| Crystal | Space group | System | Theory | Remark | Surface formation energy [J m⁻²] |
|---|---|---|---|---|---|
| CaZnOS | P63mc | (11-20) surface, 5.6 Å film | r2SCAN+D3(BJ)-ATM | doubtful: it includes the strain energy of another functional's geometry | 0.98 |